{"formula": "monoclinic HfO2", "sg": "P21/c", "case": "N on O's site next to Zr on Hf's site, charge +2, spin 1/2, on the O site with 3 Hf at a mean 2.08 Å, about C1 symmetry, nucleus: Hf with 7 O at 2.06 to 2.28 Å, 3.09 Å from the atom with the most spin", "xc": "hybrid DFT (HSE06)", "spin density integrated over the atom's Voronoi cell [electrons]": 0.005, "integrated p spin density inside the atomic PAW sphere [electrons]": 0.001, "integrated d spin density inside the atomic PAW sphere [electrons]": 0.004}
{"formula": "HCl/α-MoO3(010) adsorption system (3.1 molecules nm⁻², initially clean surface)", "case": "1.29 nm² surface cell", "xc": "r2SCAN+rVV10", "remark": "a rebuilt layer, which a real surface needn't reach; the slab may be too thin", "vacuum-level shift ΔE_vac from the unmodified surface, with the slab-interior potential as reference [eV]": -1.10}
{"formula": "BH2 adsorbed on Pt(111)", "xc": "rev-vdW-DF2", "remark": "this method missed its lab check; some starts fell apart, so it may be short-lived", "formation energy (reference species: BH3(g), H2(g)) [eV]": -2.07}
{"formula": "In-Zn-O in the amorphous phase (In:Zn at. ratio 1:2)", "case": "Zn atom (bonded to 5 O at 2.04 to 2.25 Å), defect-free quenched configuration #7", "xc": "HSE06 on r2SCAN geometries", "remark": "such values missed their lab check; a learned potential made the glass", "⁶⁷Zn C_Q [MHz]": 13.3}
{"formula": "germanium (100) surface in the 2×1 reconstruction with one hydrogen atom at each end of every dimer", "case": "etch step (*Ge)2(*GeH)Ge• + SF4(g) → (*Ge)2(*GeH)GeF + SF3(g) (the dangling bond taking F from SF4), 1.28 nm² surface cell", "xc": "rev-vdW-DF2//r2SCAN+rVV10", "remark": "r2SCAN+rVV10 missed its lab check on barriers; semilocal DFT tends to lower or remove radicals' barriers", "activation energy from the adsorbed state [eV]": 0.37, "saddle-point energy relative to the separated-reactant asymptote [eV]": -0.09, "Ea,rev (from adsorbed products) [eV]": 1.22, "largest forward energy span between any two states of the reaction profile, including desorption [eV]": 0.56}
{"formula": "zincite (OZn)", "case": "point defect Au(Zn), ground-state configuration in each charge state", "xc": "hybrid DFT (HSE06)", "remark": "not checked against measurements", "donor level (+/0) above Ev [eV]": 1.05, "pressure coefficient of ε(+1/0) − EV [meV/GPa]": -31, "pressure coefficient of EC − ε(+1/0) [meV/GPa]": 47}
{"formula": "gaseous RuCl2(CO)4", "case": "name: tetracarbonyldichlororuthenium", "xc": "G0W0@ωB97X-D3(BJ)//ωB97X-D3(BJ)", "remark": "not checked against measurements", "electron binding energy of occupied level 13, numbered downward from the highest with degenerate levels taken together [eV]": 17.8, "electron binding energy of occupied level 14, numbered downward from the highest with degenerate levels taken together [eV]": 20.2, "electron binding energy of occupied level 15, numbered downward from the highest with degenerate levels taken together [eV]": 20.5, "electron binding energy of occupied level 16, numbered downward from the highest with degenerate levels taken together [eV]": 23.4, "electron binding energy of occupied level 17, numbered downward from the highest with degenerate levels taken together [eV]": 36.4}
{"formula": "Si–O scission in Si(OH)3-OH by HF(aq)", "case": "6 additional explicit H₂O, etchant at 1 mol L⁻¹, associative reaction path", "xc": "ωB97M-V/SMD//B3LYP-D4", "remark": "this method missed its lab check; the change with temperature is unreliable", "overall free-energy barrier ΔG‡ (80 °C, largest climb from the reactants or any earlier minimum) [kJ mol⁻¹]": 69.5, "decadic logarithm of the Eyring–Polanyi rate per bond in s⁻¹ at 80 °C with etchant at 1 mol dm⁻³": 2.6}
{"formula": "reaction Ni(dmap)2* → Ni(CH3N(CH3)CH2C(CH3)O)(dmap)* + H* on Ni(111)", "case": "dmap: 1-dimethylamino-2-propoxide", "xc": "RPBE//rev-vdW-DF2", "remark": "this method puts whole depositions too far uphill", "reaction energy relative to isolated adsorbed species, without coadsorbate interactions [eV]": 0.09}
{"formula": "ZnF2(110) with one added ZnF2 unit", "case": "ligand transfer F* + Sn(acac)2 → acac* + SnF(acac), which hands acac to the added Zn atom (originally bonded to 5 F), 1.65 nm² surface cell", "xc": "RPBE//r2SCAN+rVV10", "remark": "not checked against measurements", "energy of the most strongly bound state found relative to the separated reactants [eV]": -1.05, "ΔE_reaction, most strongly bound state found to noninteracting products [eV]": 0.27}
{"formula": "α-cristobalite SiO2(101) with 4.9 single silanols per nm²", "case": "band of the bend of OH bonded to Si (mixed with the Si-O stretch of OH bonded to Si; motion of the slab's own bonds; the lower in wavenumber of 2 such; 3 modes per cell) at the reacting site after the step O-HfCl3* + glycol → O-HfCl2(OCH2CH2OH)* + HCl (earlier: HfCl4 binds at O-H and loses Cl as HCl), 1.6 nm² cell", "xc": "r2SCAN+rVV10", "remark": "the product may have lower forms", "band composition (share of the assigned motion) [%]": 60}
{"formula": "the aqueous cleavage of the Si-O bond of Si(OH)3-OH by HF2⁻", "case": "2 further explicit waters, etchant at 1 mol/L, associative path", "xc": "r2SCAN-D4/SMD//B3LYP-D4", "remark": "this method missed its lab check", "overall free-energy barrier ΔG‡ (25 °C, largest climb from the reactants or any earlier minimum) [kJ mol⁻¹]": 46.7, "decadic logarithm of the Eyring–Polanyi rate per bond in s⁻¹ at 25 °C with etchant at 1 mol dm⁻³": 4.6}
{"formula": "H-passivated Si(001)-2×1", "case": "those unreacted Si-H bonds that were held in place (14 per cell) around the step BH3(g) + H* → BH2* + H2(g) (at a surface Si atom), cell area 2.4 nm²", "xc": "finite-field PBEsol", "remark": "not checked against measurements; other bonds also changed, which the equation doesn't show; the product may have lower forms; each bond is taken as a local mode", "post-reaction IR intensity summed over their stretching modes, with the field perpendicular to the surface [km/mol]": 164}
{"formula": "clean Ir(111)", "case": "ordered monolayer of the alcohol C4H10O (R-OH → RO* + ½ H2, R = butyl)", "xc": "r2SCAN+rVV10 on rev-vdW-DF2 geometries", "remark": "this kind of calculation missed its lab check", "most stable coverage by energy per molecule (among 3.93, 4.49 and 5.24) [molecules/nm²]": 3.93}
{"formula": "second transition state in the aqueous cleavage of the B-O bond of B(OH)F-OSi(OH)3 (a cluster model of borosilicate glass) by H2PO4⁻", "case": "3 further explicit waters, etchant at 1 mol/L, associative path; at this point: B-O breaks and H transfer", "xc": "ωB97M-V/SMD//B3LYP-D4", "Wiberg bond index of the B–O bond to the leaving group": 0.22, "intrinsic atomic orbital partial charge on the central boron atom [e]": 1.00, "net atomic charge of the leaving O from IAO population analysis [e]": -0.86}
{"formula": "Wulff-shaped particle of rock salt (Fm-3m) GaN", "case": "water chemical potential of -1.5 eV referenced to the isolated H2O molecule at 0 K, from bulk and surface energies alone", "xc": "PBEsol on r2SCAN+rVV10 geometries", "remark": "the same calculation in r2SCAN+rVV10 missed its lab check; rough under about 2 nm", "equivalent sphere diameter below which it is more stable than the wurtzite (P63mc) phase (at that phase's density) [nm]": 1.1}
{"formula": "amorphous In-Ga-Zn-O (In:Ga:Zn = 2:1:3)", "case": "Zn atom (bonded to 4 O; 3.67 Å from the defect) at an O vacancy holding one H (charge -1; as H on metal; the missing O was bonded to 3 In and 1 Zn; nearest metals In at 2.0 Å, In at 2.1 Å, Zn at 2.4 Å, Zn at 3.2 Å and Zn at 3.2 Å)", "xc": "LAK on r2SCAN geometries", "remark": "such values missed their lab check; a learned potential made the glass; it may ionize in a larger cell; metals trap two of the electrons, and in HSE06 such forms are almost never as stable as charge +1; includes a lasting rearrangement of the glass", "⁶⁷Zn C_Q [MHz]": -22.2}
{"formula": "isolated manganese adatom on the (100) surface of copper subjected to 1.5% tensile biaxial strain", "xc": "DFT-PBEsol", "remark": "not checked against measurements", "ΔE_hop, easy direction [eV]": 0.538, "adatom–surface atom exchange barrier, Eex [eV]": 0.732}
{"formula": "InN:S (P6_3mc, N_S = 8.9×10²⁰ cm⁻³, substitutional on 2.78% of the N sublattice)", "case": "periodic neutral impurities, r2SCAN lattice of the undoped host, spin-orbit coupling neglected", "xc": "DFT (r2SCAN)", "remark": "not checked against measurements", "number of free electrons per dopant atom": 1}
{"formula": "α-Al2O3", "sg": "R-3c", "case": "(V(O)–La(Al)) defect complex, M_tot = 1 μ_B at q = +3, M_tot = 0 μ_B at q = +2", "xc": "DD-r2SCAN", "triple donor level (3+/2+) above Ev [eV]": 1.31, "triple donor level (3+/2+) below Ec [eV]": 8.84}
{"formula": "titanium aluminum nitride (TiAlN2)", "sg": "I41/amd", "case": "V_Al–Cl complex, nearest neighbours of Cl: 6 N, 3 Ti, 1 Al, one Ti displaced from its lattice site to an Al site", "xc": "DFT (r2SCAN)", "remark": "not checked against measurements; the small cell strains the interstitial, raising its energy; the lone vacancy reconstructs, with one Ti atom moved from its own site to a site of Al", "binding energy of interstitial chlorine to the vacancy excluding ZPE (positive for attraction) [eV]": 1.60, "interstitial Cl–vacancy binding energy including zero-point energy (positive = attractive) [eV]": 1.59}
{"formula": "the aqueous equilibrium [WO2(OH)2(H2O)2] + C2H4O2 ⇌ [WO2(C2H3O2)(OH)(H2O)2] + H2O", "case": "ligand, in any protonation state: acetate", "xc": "ωB97M-V/C-PCM//B3LYP-D4 with no outer waters", "remark": "not checked against measurements, and ωB97M-V/SMD's mean absolute error on binding constants is 9.3 log units", "decadic logarithm of Keq at 25 °C": -0.6}
{"formula": "the reaction SiI2N(C(CH3)(NCH3))(CH3)* → Me-amd* + SiI2* on Co/Si-terminated CoSi2(110)", "case": "Me-amd: N,N'-dimethylacetamidinate", "xc": "harmonic transition-state theory on optB88-vdW//rev-vdW-DF2", "remark": "the same calculation in rev-vdW-DF2 missed its lab check on barriers", "log10(kf/s⁻¹) at 200 °C": 7.2, "log10(kf/s⁻¹) at 300 °C": 8.2, "log10(kf/s⁻¹) at 400 °C": 8.8}
{"formula": "initially bare bixbyite Y2O3(111), after replacing 0.5 O per nm² by 2 Br each", "case": "reaction O(surface) + Br2(g) → 2 Br(surface) + 1/2 O2(g), 1.94 nm² cell", "xc": "RPBE//r2SCAN+rVV10", "remark": "not checked against measurements", "average ΔE of reaction over the coverage range from zero to the present coverage [eV]": -1.58}
{"formula": "the reaction Rh(C2H4)2(Cp)* → Rh(C2H4)2* + (Cp)* on Rh(100)", "xc": "harmonic transition-state theory on r2SCAN+rVV10//rev-vdW-DF2", "remark": "the same calculation in rev-vdW-DF2 missed its lab check on barriers; the barrier may be too low, as DFT didn't follow the whole path", "log10 kb (s⁻¹ per site, unit coverages) at 300 °C": -1.0, "log10 of the reaction probability per gas-surface collision at 300 °C": 0.0}
{"formula": "the aqueous cleavage of the Si-C bond of Si(OH)2F-CH2SiH3 (a cluster model of SiC or SiCO) by two HF", "case": "3 further explicit waters, etchant at 1 mol/L, its parts already together, associative path", "xc": "ωB97M-V/SMD//B3LYP-D4", "remark": "this method missed its lab check; B3LYP-D4 and ωB97M-V disagree, so the saddle may be misplaced", "gas-phase electronic energy component of the Gibbs free energy of activation at 25 °C [kJ mol⁻¹]": 66.0, "continuum solvation correction ΔΔG_solv to the free-energy barrier at 25 °C [kJ mol⁻¹]": 5.7, "zero-point energy contribution to the Gibbs free energy of activation at 25 °C [kJ mol⁻¹]": 7.6, "thermal enthalpy part of the Gibbs energy barrier at 25 °C [kJ mol⁻¹]": -1.5, "entropic contribution (−TΔS‡) to the Gibbs free energy of activation at 25 °C [kJ mol⁻¹]": 59.7}
{"formula": "the reaction Mo(PhEt)2* + O* → Mo(PhEt)* + cyclo[C(CH2CH3)(O)CHCHCHCHCH]* on Mo(110) precovered with 9.1 O per nm²", "case": "1.75 nm² cell, PhEt: ethylbenzene", "xc": "rev-vdW-DF2", "remark": "this method missed its lab check on clean surfaces' barriers; includes a transfer of charge that depends on the cell, and is probably overstated; the path may rise further; only an estimate, as no saddle converged", "transition-state energy relative to the separately adsorbed reactants [eV]": 1.64}
{"formula": "the reaction Ti(CH3CH(CH3)O)3(CH3C(CH3)O)* → Ti(CH3CH(CH3)O)3* + CH3C(CH3)O* on Si/Ti-terminated Ti5Si3(0001)", "xc": "RPBE//rev-vdW-DF2", "remark": "the program warned about an electronic state", "forward activation barrier from the adsorbed reactant [eV]": 0.09}
{"formula": "bare β-Si3N4 (0001) surface", "case": "N atom (bonded to 2 C and Ta, and to Si of the surface; one of 2 alike) of intact adsorbed Ta(NtBu)(NEt2)3, adsorption density 0.67 nm⁻²", "xc": "r2SCAN ΔSCF on r2SCAN+rVV10 geometries", "remark": "not checked against measurements; the surface is metastable, as it has a lower form", "ΔEB(N 1s) w.r.t. N bonded to 2 C and Ta in gas-phase Ta(NtBu)(NEt2)3 [eV]": 2.01, "initial-state part of the N 1s shift (relative to N bonded to 2 C and Ta in gaseous Ta(NtBu)(NEt2)3) [eV]": 3.01, "final-state (screening) part of the N 1s shift (relative to N bonded to 2 C and Ta in gaseous Ta(NtBu)(NEt2)3) [eV]": -1.00}
{"formula": "inward diffusion of N at the Si-terminated C49-TiSi2(021) surface", "case": "axes a < c < b, the most weakly bound atom of an adsorbed layer of 4.9 N atoms/nm² (4 per cell), with the others left on the surface, from its most stable site on the surface to that up to 2.37 Å deep", "xc": "rev-vdW-DF2 + harmonic transition-state theory", "remark": "not checked against measurements; the real surface would probably be partly covered by its own adatoms", "decimal logarithm of the rate constant k in reciprocal seconds at 200 °C": -1.0, "decimal logarithm of the rate constant k in reciprocal seconds at 300 °C": 1.4, "decimal logarithm of the rate constant k in reciprocal seconds at 400 °C": 3.1}
{"formula": "melt-quenched amorphous InGaZnO4 (quench rate 3 K/ps)", "case": "In atom (bonded to 6 O; 3.66 Å from the defect) at interstitial H (charge +1; as a hydroxyl; nearest metals Zn at 2.3 Å, Zn at 2.4 Å, Zn at 2.5 Å, Ga at 2.6 Å and In at 2.9 Å)", "xc": "DFT (r2SCAN)", "remark": "such values missed their lab check, which had only other elements; a learned potential made the glass; includes a lasting rearrangement of the glass", "¹¹⁵In C_Q [MHz]": 118, "asymmetry parameter of the nuclear quadrupole interaction": 0.74}
{"formula": "clean (100) surface of TiN", "case": "S atom (bonded to O) of intact adsorbed SOCl2, adsorption density 0.86 nm⁻²", "xc": "r2SCAN ΔSCF on r2SCAN+rVV10 geometries", "remark": "its lab check passed, but had no case like this; partly dissociated, with a bond stretched by over 18%; at best metastable, as a reacted form is lower", "S 2p3/2 BE (vs. EF, one-point calibration to experiment) [eV]": 162.57}